Calculated properties

* reaction ScHI2* + H* → ScI2* + H2* on the Al/Sc-terminated Al3Sc(111) surface: r2SCAN+rVV10//rev-vdW-DF2 (remark: this method puts whole depositions too far uphill) reaction energy (each species adsorbed separately) 0.61 eV
* a shorted capacitor of polar (Pca21) Hf0.5Zr0.5O2 (001) on Ti-ended TiN(111) and under W(110), 8 cation planes thick, ordered alloy, rock-salt TiN and bcc W strained to fit the film, abrupt single-domain model, polarization counted from cubic fluorite, polarized toward the top interface: r2SCAN+rVV10 (remark: not checked against measurements) out-of-plane electric field in the film (negative if it opposes the polarization) 4.3 MV/cm
* the gas-phase dissociative electron attachment e⁻ + InF3 → InF2 + F⁻: PBE0-D3(BJ)//ωB97X-D3(BJ) (remark: not checked against measurements) thermochemical threshold energy at 0 K 0.96 eV
* GaF3(01-12) at its fivefold site, reaction Ga* + F* + Zn(C2H5)2(g) → Ga(C2H5)* + ZnF(C2H5)(g) at a top Ga atom (originally bonded to 5 F), 2.01 nm² cell: ωB97M-V//r2SCAN+rVV10 (remark: not checked against measurements; a state may be metastable) reaction energy of the ligand's uptake 0.10 eV
* rock-salt Al0.67Sc0.33N doped with 4.17 at.% In (cation basis), stress-free, one quasi-random Al30Sc16In2N48 cell: r2SCAN+rVV10 effective coordination number of N 5.8, mean bond length of N 2.107 Å
* bare m-HfO2(001) surface, surface Hf atom (bonded to 5 O, and to O of the adsorbate; 0.8 Å below the adsorbate-free surface's top heavy atom) beside reacted O3 (split into O2 (on Hf) and O (on Hf and O)), coverage 0.95 per nm²: HSE06 ΔSCF on r2SCAN+rVV10 geometries (remark: its lab check passed, but had no case like this; the surface is metastable, as it has a lower form; its calibration, in a metal, may not carry over; other products may be lower; less sure for a transition metal in a compound) core-level Hf 4f7/2 binding energy (from the vacuum level of the adsorbate-free surface, calibrated to one measured line) 22.08 eV
* (111) facet of MgO, hydroxylated to 13.1 bridging OH per nm², Cl atom (bonded to Ti; accepting an H bond from O; one of 4 alike) of intact adsorbed TiCl4, coverage 1.09 per nm²: r2SCAN ΔSCF on r2SCAN+rVV10 geometries (remark: its lab check passed, but had no case like this; a bond of the surface opens) core-level Cl 2p3/2 binding energy (from the vacuum level of the adsorbate-free surface, calibrated to one measured line) 201.00 eV
* Si–Ge bond cleavage in Si(GeH3)3-GeH3 (a cluster model of SiGe) by OH⁻ in aqueous solution, 3 further explicit waters, etchant at 1 mol/L, associative path: PBE0-D3(BJ)/SMD//B3LYP-D4 (remark: this method missed its lab check) Gibbs energy of the reactant complex relative to the separated reactants (25 °C) 30.4 kJ/mol, Gibbs energy of the first transition state relative to the separated reactants (Si-O forms, 25 °C) 61.9 kJ/mol, Gibbs energy of the first intermediate relative to the separated reactants (adduct, 25 °C) 42.8 kJ/mol, Gibbs energy of the second intermediate relative to the separated reactants (with the bond broken and a new group on the center, 25 °C) 42.3 kJ/mol, Gibbs energy of the third transition state relative to the separated reactants (H transfer, 25 °C) 44.8 kJ/mol, Gibbs energy of the product complex relative to the separated reactants (25 °C) -28.2 kJ/mol
* F-43m InP containing 7.3×10²⁰ cm⁻³ of Ge_P defects (3.7% of P sites), periodic array of neutral dopants, at the undoped r2SCAN+rVV10 lattice, no spin-orbit coupling: LAK on r2SCAN geometries (remark: not checked against measurements; its carriers are neither clearly free nor bound) band velocity relative to the undoped band's (corrected for the array's band folding, valence band, at the level that one hole per dopant would reach) 0.96, spectral weight kept by the unfolded band (valence band, at the level that one hole per dopant would reach) 61 %, share of the band on Ge (valence band, at the level that one hole per dopant would reach) 17 %, share of the band on the replaced atom before doping (valence band, at the level that one hole per dopant would reach) 2.7 %
* bare tetragonal SrTiO3(001), SrO-ended, etch step *Sr + *OH + HBr(g) → *Sr-Br + H2O(g) (HBr turning OH into H2O, with its Br going to Sr; once the site has reacted with 1 HBr), 1.21 nm² cell: r2SCAN+rVV10 zero-point correction to the reaction energy (from the separated reactants to the separated products) 0.06 eV
* antipolar Pbca phase of HfO2 with Ba substituted on 3.12% of the cation sites and 1.56% of the O sites vacant for charge compensation, stress-free, one quasi-random Hf31BaO63 cell: LDA (remark: not checked against measurements) energy relative to the polar Pca21 phase -17.9 meV per formula unit
* the gas-phase dissociative electron attachment e⁻ + In(MeCp)Me → InMe⁻ + MeCp: ωB97M-V//ωB97X-D3(BJ) (remark: not checked against measurements) thermochemical threshold energy at 0 K 0.97 eV
* Ti3Pt5 (Ibam), r2SCAN structure, axes a < c < b: LAK + Boltzmann transport with a constant mean free path (remark: the same calculation in r2SCAN missed its lab check) apparent carrier density from the size of the mean Hall coefficient at 295 K 4.11 ×10²² cm⁻³, Hall mobility at 295 K per nm of mean free path 0.729 cm²/(V s)
* anatase TiO2 (I41/amd), Mn on Ti's site, in its lowest form at each charge: HSE06 (remark: the supercell may bias an open shell's anisotropy; not checked against measurements) slope of the formation energy with tensile biaxial strain in the (001) plane (charge -1, Fermi level at the valence band top) -137 meV/%, slope of the formation energy with tensile strain under uniaxial stress along [100] (charge -1, Fermi level at the valence band top) -54 meV/%
* CH3N(CH2)CHCHNCH3 adsorbed on the Co/Si-terminated CoSi(100) surface: rev-vdW-DF2 (remark: this method missed its lab check) formation energy (against CH4(g), NH3(g) and H2(g)) 4.40 eV
* neutral aqueous hydrolysis of Si(GeH3)F2–GeH3 (a cluster mimicking SiGe) at the Si–Ge bond, 3 further explicit waters, in pure water, associative path: r2SCAN-D4/SMD//B3LYP-D4 (remark: this method missed its lab check) Gibbs energy of the reactant complex relative to the separated reactants (25 °C) 20.3 kJ/mol, Gibbs energy of the first transition state relative to the separated reactants (Si-O forms and 2 H transfers, 25 °C) 40.0 kJ/mol, Gibbs energy of the first intermediate relative to the separated reactants (adduct, 25 °C) 22.6 kJ/mol, Gibbs energy of the second transition state relative to the separated reactants (Si-Ge breaks, 25 °C) 56.5 kJ/mol, Gibbs energy of the second intermediate relative to the separated reactants (with the bond broken and a new group on the center, 25 °C) 33.2 kJ/mol, Gibbs energy of the product complex relative to the separated reactants (25 °C) -87.5 kJ/mol
* rutile TiO2 with 1 Al for Ti and 1 Sb for Ti in 8 formula units, lowest arrangement found, stress-free, space group Imm2, the ideal rutile cell's axes a ≤ b: r2SCAN+rVV10 (remark: not checked against measurements; functionals disagree on whether it's polar; undoped rutile TiO2 comes out much too soft; includes local shifts around the defects) mean polar displacement of Ti along a 0.000 Å, mean polar displacement of Ti along b 0.000 Å, mean polar displacement of Ti along c 0.045 Å, ionic polarization from formal charges 5.9 μC/cm²
* hexagonal titanium diboride: rev-vdW-DF2 highest phonon frequency, without LO-TO splitting 896 cm-1, zero-point energy 0.102 eV/atom, vibrational entropy at 298 K per mole of formula units 28.1 J/(mol K)
* bare W(110) versus amorphous Si3N4 with 4.3 NH2 and 4.3 NH per nm², initial uptake of MoCl5 after the inhibitor bis(dimethylamino)dimethylsilane (100 Pa; a full layer wherever it stays), precursor at 10 Pa: transition-state theory on rev-vdW-DF2//r2SCAN+rVV10 (no better than guessing on published processes) (remark: this method missed its lab check on sticking probabilities; first steps on ideal surfaces, not a film's selectivity; one patch of a glass that a learned potential made; the slab has a lower form; this approach missed its lab check on selectivity; uptake on Si3N4 may be too high; uptake on W(110) may be too high) log10 of the uptake rate on W(110) over that on Si3N4 (250 °C) 0.0, log10 of the uptake rate on W(110) over that on Si3N4 (400 °C) 0.5
* gas-phase dissociative ionization e⁻ + SiF(NHMe) → SiF⁺ + NHMe + 2 e⁻: r2SCAN-D4//ωB97X-D3(BJ) (remark: not checked against measurements) thermochemical threshold energy at 0 K 11.77 eV
* single Sn adatom on α-cristobalite SiO2(101) with 4.9 single silanols per nm², unreacted with the surface: PBEsol (remark: the same calculation in r2SCAN+rVV10 missed its lab check; the program warned about an electronic state) binding energy against the free atom (positive if bound) 0.72 eV
* electron-induced ion-pair dissociation of gaseous B(CF3)3 into CF3⁻ and rearranged B(CF3)2⁺: r2SCAN-D4//ωB97X-D3(BJ) (remark: not checked against measurements) thermochemical threshold energy at 0 K 8.30 eV
* Cl-covered tetragonal WSi2(112) surface with Si termination (atomic Cl adlayer), 1.24 nm² cell: RPBE//rev-vdW-DF2 (remark: not checked against measurements; the surface itself rearranges) mean formation energy per adsorbate (6.4 per nm², against Cl2(g)) -1.80 eV, mean formation energy per adsorbate (8.0 per nm², against Cl2(g)) -1.61 eV, mean formation energy per adsorbate (9.6 per nm², against Cl2(g)) -1.42 eV, mean formation energy per adsorbate (10.5 per nm², against Cl2(g)) -1.33 eV
* polar dissociation of an isolated SnCl3(OSiH3) molecule to SnCl2(OSiH3)⁺ and Cl⁻ by electron impact: PBE0-D3(BJ)//ωB97X-D3(BJ) (remark: not checked against measurements) thermochemical threshold energy at 0 K 8.44 eV
* α-aluminum fluoride, Si(i): r2SCAN (remark: this charge state isn't settled) distance from the Si atom to its nearest neighbour, F (charge +4) 1.67 Å, distance from the Si atom to its nearest neighbour, F (charge +2) 2.08 Å, distance from the Si atom to its nearest neighbour, F (charge 0) 1.59 Å, distance from the Si atom to its nearest neighbour, F (charge -1) 1.64 Å, distance from the Si atom to its nearest neighbour, F (charge -2) 1.67 Å
* interface between NaCl-type TaC(001) and fcc Rh(111), listed from the bottom up, matched at 3:5 surface cells, strained by up to 2.2%, each crystal's close-packed rows turned from the last one's by 14°: LAK + Landauer transport (remark: the same calculation in r2SCAN missed its lab check on sharp joins of pure metals; an idealized interface) specific resistance 1.35 fΩ m², mean electron reflection probability (incident from the lower TaC) 49.7 %, mean electron reflection probability (incident from the upper Rh) 78.9 %, Landauer conductance per area 0.4779 ×10¹⁵ S/m²
* alpha-Al2O3 (R-3c), N on O's site next to Si on Al's site, charge 0, atom: O with 1 Si at 1.79 Å and 3 Al at 1.91 to 2.05 Å, 1.8 Å from the defect: PBEsol ΔSCF on r2SCAN geometries (remark: such values missed their lab check) core-level O 1s binding-energy shift (relative to the perfect crystal) 0.35 eV
* gas-phase dissociative electron attachment e⁻ + NiF(dmamp) → Ni(dmamp)⁻ + F, dmamp: 1-dimethylamino-2-methyl-2-propoxo: r2SCAN-D4//ωB97X-D3(BJ) (remark: not checked against measurements; a ground state's spin is unsure) thermochemical threshold energy at 0 K 5.03 eV
* AlN (aluminum nitride) (P63mc), O substituting for N at the I1 intrinsic stacking fault on (0001), charge +1: r2SCAN (remark: not checked against measurements) segregation energy (on the site nearest the fault plane, negative if bound, from the side of the polar fault on which the guest's energy is lower) 0.210 eV, segregation energy (on the lowest site near the fault, negative if bound, from the side of the polar fault on which the guest's energy is lower) 0.004 eV
* CsCl-type ScCd, r2SCAN structure: r2SCAN+SOC mean Fermi velocity 4.66 ×10⁵ m/s
* amorphous In-Ga-Zn oxide (In:Ga:Zn = 1:3:6), In atom (bonded to 5 O; 3.93 Å from the defect) at an O vacancy (charge 0; the missing O was bonded to 1 Ga and 2 Zn; nearest metals Zn at 1.6 Å, Ga at 1.6 Å, Zn at 2.2 Å, Zn at 2.6 Å and Ga at 3.3 Å): r2SCAN (remark: not checked against measurements; a learned potential made the glass; with the core hole its sign may differ) initial-state In 1s binding-energy shift (relative to its element's mean in the defect-free film) -0.07 eV, initial-state In 1s binding-energy shift (relative to the same atom without the defect) -0.02 eV
* free pair of neutral vanadium and rhodium atoms, lowest electronic state found, relative to the separate atoms: scalar-relativistic ωB97M-V (remark: not checked against measurements) interaction energy (0.6 Å apart) 970.7 eV, interaction energy (0.7 Å apart) 533.7 eV, interaction energy (0.8 Å apart) 299.6 eV, interaction energy (0.9 Å apart) 174.0 eV, interaction energy (1 Å apart) 103.2 eV, interaction energy (1.1 Å apart) 60.77 eV